We ran DFT-PBE on LiAg$_3$Br$_4$ [C2/m] and found that its average volume per atom is 24.2 Å3/atom. When the point defect Ge$_\text{Sn}^{0}$ (next to 3 Ge and 1 Sn) in SnGe$_2$ [P-6m2] (36-atom simulation cell) is calculated with HSE06+D3(BJ), the calculated highest occupied to lowest unoccupied eigenvalue gap is 0.161 eV. We ran HSE06@PBE on the (001) rock-salt YN surface (slab thickness = 12.1 Å) and found that its calculated bandgap energy is 1.30 eV. When bulk YN (Fm-3m) is measured, the band gap is 1.5 eV. When the point defect v$_\text{N}^{0}$ (site 1 of 8) in SiGe$_5$N$_8$ [Pm] (28-atom cell, μ$_i$ = μ$_i$(pure element)) is calculated with PBE+D3(BJ) (remark: doubtful: it includes the strain energy of another functional's geometry), the ΔE$_f$ is 3.48 eV. We ran DFT-r2SCAN on Lu$_2$TaNbO$_8$ [P2] and found that its direction-averaged hole mass m$_h$ (harmonic mean) is 1.775 m₀. When the point defect Br$_\text{Te}$ (site 1 of 2) in a sheet of WTe$_2$ (with 4.17% bromine) is calculated with DFT-PBEsol, the work function Φ is 4.40 eV. When As substituting for Si (4-fold site) in ZrCuSi2 [P4/nmm] (under -1% of biaxial strain in the (001) plane (on the ordered crystal's own axes), 1 in 16) is calculated with DFT (LDA), the D(E) averaged from about 0.4 eV below to about 0.4 eV above E$_F$ is 0.300 states/eV per atom. We ran PBE+D3 on the (11-20) surface of SnCd2Se2Te [P-3m1] (6.3 Å film) (remark: doubtful: it includes the strain energy of another functional's geometry) and found that its surface energy σ is 0.76 J m⁻². When the (110) NiCu surface [Pm-3m] (slab thickness = 7.9 Å) is calculated with EAM (force field), the surface energy σ is 2.42 J m⁻². When Cd$_2$ZnHgSe$_4$ [Pc] is calculated with DFT-PBE, the average distance between Hg and its 4 nearest neighbours is 2.694 Å and the average distance between Zn and its 4 nearest neighbours is 2.514 Å. When a two-dimensional crystal of BiSbTe$_3$ [R3m] (2-layer stack) is calculated with PBE+D3(BJ) (remark: doubtful), the E$_{vac}$ − E$_{VBM}$ is 4.76 eV. We ran HSE06+D3(BJ) on the (100) AgP$_2$ surface [P2$_1$/c] (slab thickness = 11.3 Å) and found that its calculated bandgap energy is 1.76 eV.